Computed values

| Formula | Space group | Case | Theory | Result |
|---|---|---|---|---|
| Na1 Sn3 | Pm-3m | uniaxially strained by -1.2% along [001] | MACE-MPA-0 (machine-learned potential) | E_strain 0.358 meV atom⁻¹; applied uniaxial stress (σ > 0 for tension) -0.354 GPa |
| Ir1 Mo1 Pt1 W1 | Pmm2 | uniaxially strained by -1% along [001] | MACE-MPA-0 (machine-learned potential) | E_strain 2.307 meV atom⁻¹; applied uniaxial stress (σ > 0 for tension) -4.934 GPa |
| Cu5 Ni2 | C2/m | -3% biaxial strain parallel to (001) | EAM (force field) | E_strain 14.57 meV atom⁻¹; average in-plane stress (tensile positive) -6.997 GPa |
| Ba2 O6 Pb1 Zr1 | P4/mmm | uniaxially strained by -2% along [110] | PET-OMat-S+D3(BJ) (machine-learned potential) | E_strain 3.787 meV atom⁻¹; applied uniaxial stress (σ > 0 for tension) -3.946 GPa |
| O6 Pb2 Sn1 Ti1 | Amm2 | applied [001]–[010] shear of +2.25% | PBE | E_strain 1.005 meV atom⁻¹; shear stress 1.075 GPa |
| Al1 Ga1 Mg1 O4 | R3m | +1.2% biaxial strain parallel to (11-20) | PET-MAD-S 1.6 (machine-learned potential) | E_strain 2.307 meV atom⁻¹; average in-plane stress (tensile positive) 2.974 GPa |
| half-Heusler HfNiSi | - | uniaxially strained by +2.25% along [001] | PET-OMat-S (machine-learned potential) | E_strain 5.987 meV atom⁻¹; applied uniaxial stress (σ > 0 for tension) 5.218 GPa |
| Au1 Sb1 Sn8 | C222 | -2.4% biaxial strain parallel to (001) | PBE | E_strain 4.195 meV atom⁻¹; average in-plane stress (tensile positive) -0.811 GPa |
| GaAlP2 | Cm | -1.2% uniaxial strain along [010] | GFN1-xTB (tight binding) | E_strain 1.048 meV atom⁻¹; applied uniaxial stress (σ > 0 for tension) -1.284 GPa |
| ordered PbS0.25Se0.75 | I4/mmm | uniaxially strained by +2.25% along [001] | PET-OMAD-S (machine-learned potential) | E_strain 4.862 meV atom⁻¹; applied uniaxial stress (σ > 0 for tension) 2.387 GPa |
| Mg1 O6 Zn5 | P3m1 | +3% strain along the [1-100] axis, no transverse cell relaxation | PET-MAD-S 1.6 (machine-learned potential) | E_strain 6.767 meV atom⁻¹; applied uniaxial stress (σ > 0 for tension) 6.059 GPa |
| ordered CdS0.5Se0.5 | P3m1 | +0.5% biaxial strain parallel to (0001) | Stillinger-Weber (force field) | E_strain 0.510 meV atom⁻¹; average in-plane stress (tensile positive) 0.618 GPa |
| W3MoO12 | Pmm2 | -0.8% biaxial strain in the (001) plane | WC | E_strain 2.434 meV atom⁻¹; average in-plane stress (tensile positive) -3.603 GPa |
| C40 niobium disilicide | P6_422 | uniaxially strained by +3% along [1-100] | PET-OMat-S (machine-learned potential) | E_strain 11.21 meV atom⁻¹; applied uniaxial stress (σ > 0 for tension) 7.765 GPa |
| ordered In0.5Ga1.5O3 | R3 | uniaxially strained by +1.5% along [0001] | PBEsol | E_strain 1.451 meV atom⁻¹; applied uniaxial stress (σ > 0 for tension) 3.523 GPa |
| ordered W0.5Mo0.5O3 | Amm2 | applied [010]–[001] shear of +1.12% | MACE-MPA-0 (machine-learned potential) | E_strain 0.156 meV atom⁻¹; shear stress 0.297 GPa |